First-principles data

orthorhombic CdFe2O4 (cadmium iron oxide) in Imma, no. 74 by r2SCAN -> bulk modulus B 174 GPa
BaSrTl2I6 in R3 by PET-MAD-S 1.6+D3(BJ) (machine-learned potential) -> bulk modulus B 15 GPa
orthorhombic Cu2ZnGaTe4 in Aem2, no. 39 by MACE-MPA-0 (machine-learned potential) -> bulk modulus B 45 GPa
rhombohedral Hg3Zn2Se5 in R3m, no. 160 by PET-MAD-S 1.6 (machine-learned potential) -> bulk modulus B 51 GPa
monoclinic Lu2Si2Se7 in C2/m, no. 12 by PBEsol -> bulk modulus B 46 GPa
trigonal SnGe5Se5Te in P3m1, no. 156 by PET-MAD-S 1.6 (machine-learned potential) -> bulk modulus B 30 GPa
AgPd2Zn in Fm-3m, started as I4/mmm by PET-MAD-S 1.6 (machine-learned potential) -> bulk modulus B 130 GPa
trigonal Ta3CrAl2C2 in P3m1, no. 156 by SevenNet-l3i5 (machine-learned potential) -> bulk modulus B 183 GPa
cubic TiTaMoCo in F-43m, no. 216 by MACE-MPA-0 (machine-learned potential) -> bulk modulus B 207 GPa
Mg2Pb2SnSe5 in I4/mmm by PET-OMAD-S (machine-learned potential) -> bulk modulus B 49 GPa
monoclinic Mg6Te5Se in C2/m, no. 12 by MACE-MPA-0 (machine-learned potential) -> bulk modulus B 44 GPa
orthorhombic CoRh in Pnma, no. 62 by r2SCAN -> bulk modulus B 241 GPa
hexagonal Nb2GaSi in P63/mmc, no. 194 by PET-OMAD-S (machine-learned potential) -> bulk modulus B 140 GPa
tetragonal TaNbO in P4mm, no. 99 by HSE06+D3(BJ) -> bulk modulus B 272 GPa
RbPbBi in P63mc by SevenNet-0 (machine-learned potential) -> bulk modulus B 10 GPa
rhombohedral MgCdSe2 in R3m, no. 160 by r2SCAN -> bulk modulus B 51 GPa
tetragonal CdHgSe2 in P4/mmm, no. 123 by r2SCAN -> bulk modulus B 68 GPa
L12 ScIr3 in Pm-3m by LDA -> bulk modulus B 289 GPa
monoclinic Ge2S3Se in Pm, no. 6 by rev-vdW-DF2 -> bulk modulus B 39 GPa
orthorhombic Nb3V2W3 in Immm, no. 71 by r2SCAN -> bulk modulus B 225 GPa
Hf6VCrMn8 in I4/mmm, on the lattice of Ti6VCrMn8 by PBEsol -> bulk modulus B 329 GPa
monoclinic NiPd2CuSn4 in C2/m, no. 12 by PBEsol -> bulk modulus B 116 GPa
hexagonal YTi3N4 in P63/mmc, no. 194 by GFN1-xTB (tight binding) -> bulk modulus B 161 GPa
rhombohedral In2Ga2N3As in R3m, no. 160 by PET-OMAD-S (machine-learned potential) -> bulk modulus B 112 GPa
rhombohedral ZnGa2GeO6 in R3, no. 146, at the lattice parameters of ZnIn2GeO6 by SevenNet-l3i5+D3(BJ) (machine-learned potential) -> bulk modulus B 32 GPa
trigonal Sc4Sb2AsP in P-3m1, no. 164 by r2SCAN -> bulk modulus B 83 GPa
MoPd3 in P63/mmc by PBEsol -> bulk modulus B 238 GPa
tetragonal Cs2Rb2Mg4Sb3As in I4mm, no. 107, at the lattice parameters of Cs2K2Mg4Sb3As by HSE06 -> bulk modulus B 21 GPa
tetragonal YZrCo2 in P4/mmm, no. 123 by MACE-MPA-0 (machine-learned potential) -> bulk modulus B 109 GPa
kesterite CZSiS by PBEsol -> bulk modulus B 90 GPa
orthorhombic Cu2GeTe3 (copper germanium telluride) in Imm2, no. 44, 2 GPa by PBEsol -> bulk modulus B 68 GPa
monoclinic CsRbK4I6 in C2/m, no. 12 by PET-OMat-S (machine-learned potential) -> bulk modulus B 10 GPa